Computed values

crystal  case  method  remark  result
bare Ru(0001)  reaction Ru(dmbd)(CO)3 → C9H9O3Ru* + H* (by C-H scission; Ru(dmbd)(CO)3 = tricarbonyl(2,3-dimethylbutadiene)ruthenium) at a full inhibitor layer of acetic acid (bound by AcOH → C2H3O2* + ½ H2; 7.6 per nm²), less one molecule per cell,, 1.57 nm² cell  rev-vdW-DF2//r2SCAN+rVV10  not checked against measurements  saddle-point energy relative to the isolated reactants 1.82 eV; ETS − EIS, with the adsorbed state as initial state (IS) 2.19 eV; change in transition-state energy on inhibition, inhibited minus uninhibited, most favourable site on each surface 5.00 eV
amorphous Si3N4 with 4.3 NH2 and 4.3 NH per 100 Å² of surface  reaction N-H* + Hf(NMe2)4 → N-Hf(NMe2)3* + HNMe2 (Hf(NMe2)4 = tetrakis(dimethylamido)hafnium) at a full inhibitor layer of benzotriazole (bound by benzotriazole + NH2* → C6H4N3* + NH3; 3.4 per nm²), 1.16 nm² cell  optB88-vdW//r2SCAN+rVV10  not checked against measurements; from a constrained structure, not a true saddle; its edge-sharing tetrahedra may be unusually reactive; one patch of a glass that a learned potential made; the slab has a lower form  saddle-point energy relative to the isolated reactants 3.21 eV; ETS − EIS, with the adsorbed state as initial state (IS) 4.16 eV; change in transition-state energy on inhibition, inhibited minus uninhibited, most favourable site on each surface 4.15 eV
amorphous HfO2 with 6.7 OH per nm²  reaction O-H* + HfCp(NMe2)3 → O-Hf(C5H5)(NMe2)2* + HNMe2 (HfCp(NMe2)3 = (cyclopentadienyl)tris(dimethylamido)hafnium) at a full inhibitor layer of bis(dimethylamino)dimethylsilane (bound by SiMe2(NMe2)2 + H* → SiC4H12N* + C2H7N; 1.7 per nm²), less one molecule per cell,, 1.19 nm² cell  HSE06-D3(BJ)//r2SCAN+rVV10  not checked against measurements; from a constrained structure, not a true saddle; one patch of a glass that a learned potential made  saddle-point energy relative to the isolated reactants -1.07 eV; ETS − EIS, with the adsorbed state as initial state (IS) 0.62 eV; change in transition-state energy on inhibition, inhibited minus uninhibited, most favourable site on each surface 0.67 eV
methylated amorphous SiO2 as a model for SiOCH, with 2.8 Si–CH3 nm⁻² and 1.4 OH nm⁻²  reaction [C5H15N2Si]* + Ru(tmm)(CO)3 → [C5H15N2Si]Ru(tmm)(CO)2* + CO (Ru(tmm)(CO)3 = tricarbonyl(trimethylenemethane)ruthenium) at a full inhibitor layer of tris(dimethylamino)(methyl)silane (bound by SiMe(NMe2)3 + H* → SiC5H15N2* + C2H7N; 0.7 per nm²), 1.45 nm² cell  optB88-vdW//r2SCAN+rVV10  not checked against measurements; an unconfirmed saddle; one patch of a glass that a learned potential made; the slab may have a lower form  saddle-point energy relative to the isolated reactants 1.24 eV; ETS − EIS, with the adsorbed state as initial state (IS) 2.02 eV
non-crystalline TiO2 with 4.1 surface OH groups per square nanometer  reaction O-H* + Ru(EtCp)2 → O-Ru(EtCp)* + EtCpH (Ru(EtCp)2 = bis(ethylcyclopentadienyl)ruthenium) at a full inhibitor layer of butanethiol (bound by BuSH + OH* → C4H9S* + H2O; 2.7 per nm²), less one molecule per cell,, 1.46 nm² cell  HSE06-D3(BJ)//r2SCAN+rVV10  not checked against measurements; one patch of a glass that a learned potential made  saddle-point energy relative to the isolated reactants 1.40 eV; ETS − EIS, with the adsorbed state as initial state (IS) 2.34 eV; change in transition-state energy on inhibition, inhibited minus uninhibited, most favourable site on each surface 1.06 eV; final-state energy with products adsorbed, relative to reactants at infinite separation -0.19 eV; ΔE_rxn (separated reactants → separated products) 1.17 eV
2×1-reconstructed Si(100) with both atoms of each dimer terminated by one H apiece  reaction Si-H* + Hf(NMe2)4 → Si-Hf(NMe2)3* + HNMe2 (Hf(NMe2)4 = tetrakis(dimethylamido)hafnium) at a full inhibitor layer of butylphosphonic acid (bound by BuPO3H2 + H* → PC4H10O3* + H2; 5.1 per nm²), 1.18 nm² cell  HSE06-D3(BJ)//r2SCAN+rVV10  not checked against measurements; a surface atom is drawn up, over an unknown barrier; from a constrained structure, not a true saddle; its electronic state is in doubt; other bonds change too  saddle-point energy relative to the isolated reactants 6.19 eV; ETS − EIS, with the adsorbed state as initial state (IS) 6.86 eV
TiN(111), with a full layer of O in the places of the next N, and H on one O in three, carrying the product of O-H* + MoO2Cl2 → O-MoO2Cl* + HCl  reaction MoO2Cl* + H2 → (MoO2Cl·H2)* (with its H-H bond parted), 0.93 nm² cell  r2SCAN+rVV10  not checked against measurements; other bonds change too  saddle-point energy relative to the isolated reactants 1.78 eV; max ΔE‡ from a minimum on the path 1.97 eV; reaction energy to the adsorbed products relative to the separated reactants (annealed surface) -1.60 eV
bare W(110) surface  reaction Ru(EtCp)(NC4H4) → Ru(EtCp)* + NC4H4* (Ru(EtCp)(NC4H4) = (ethylcyclopentadienyl)(pyrrolyl)ruthenium), 1.13 nm² cell  r2SCAN+rVV10  this method missed its lab check on barriers; a higher saddle may lie on the way  saddle-point energy relative to the isolated reactants -4.17 eV
bare Mo(110)  reaction Hf(NMe2)4 → Hf(NMe2)3* + NMe2* (Hf(NMe2)4 = tetrakis(dimethylamido)hafnium) at a full inhibitor layer of pyridine (bound by pyridine → C5H4N* + ½ H2; 4.6 per nm²), 1.54 nm² cell  r2SCAN+rVV10  not checked against measurements; a higher saddle may lie on the way  saddle-point energy relative to the isolated reactants 3.01 eV; ETS − EIS, with the adsorbed state as initial state (IS) 3.71 eV; change in transition-state energy on inhibition, inhibited minus uninhibited, most favourable site on each surface 6.21 eV
a-SiC:H (42 at.% H, Si40C44H60)  reaction Si-Si + HF → Si-F + H-Si of one molecule with one Si-Si bond, at one 2.49 Å bond picked for a low product, with the attacked Si bonded to 1 H, 2 C and 1 Si, and the leaving Si to 3 C and 1 Si at angles of 98°, 107° and 135° to the bond  r2SCAN on r2SCAN+rVV10 geometries  barely checked against measurements; the glass is a bond-switching model; probably about 0.2 eV too low, to judge by coupled cluster on molecules  transition-state energy relative to the gas-phase molecule and pristine glass 1.76 eV; transition-state energy above the molecule's lowest state beside the bond 1.97 eV
amorphous Al2O3 with 7.2 OH per nm²  reaction O-H* + Ru(tmm)(CO)3 → O-Ru(CO)3(tmm·H)* (Ru(tmm)(CO)3 = tricarbonyl(trimethylenemethane)ruthenium) at a full inhibitor layer of ethanol (bound by EtOH + OH* → C2H5O* + H2O; 5.4 per nm²), less one molecule per cell,, 1.11 nm² cell  optB88-vdW//r2SCAN+rVV10  not checked against measurements; one patch of a glass that a learned potential made; the slab has a lower form  saddle-point energy relative to the isolated reactants 1.86 eV; ETS − EIS, with the adsorbed state as initial state (IS) 2.80 eV; change in transition-state energy on inhibition, inhibited minus uninhibited, most favourable site on each surface 1.47 eV; final-state energy with products adsorbed, relative to reactants at infinite separation 1.22 eV
amorphous Ta2O5 with 4.7 OH per nm²  reaction O-H* + Ru(EtCp)2 → O-Ru(EtCp)* + EtCpH (Ru(EtCp)2 = bis(ethylcyclopentadienyl)ruthenium) at a full inhibitor layer of bis(dimethylamino)dimethylsilane (bound by SiMe2(NMe2)2 + H* → SiC4H12N* + C2H7N; 3.1 per nm²), 1.27 nm² cell  HSE06-D3(BJ)//r2SCAN+rVV10  not checked against measurements; from a constrained structure, not a true saddle; one patch of a glass that a learned potential made; the slab has a lower form  saddle-point energy relative to the isolated reactants 6.01 eV; ETS − EIS, with the adsorbed state as initial state (IS) 6.67 eV; change in transition-state energy on inhibition, inhibited minus uninhibited, most favourable site on each surface 5.91 eV